First-principles data

formula; case; theory; remark; bond length F-Cl [Å]; hydrogen-bond length from H to its acceptor (accepted from O) [Å]; height above the adsorbate-free surface's top heavy atom [Å]
non-crystalline InGaZnO₄ carrying 6.9 OH per nm² of surface; "F atom (in a molecule with no bond to the surface; bonded to Cl; accepting an H bond from O; one of 2 alike) of intact adsorbed ClF3, coverage 0.86 per nm²"; r2SCAN+rVV10; "one small patch, and a learned potential made the glass; the surface is metastable, as it has a lower form; at best metastable, as a reacted form is lower"; 1.75; 2.02; 0.7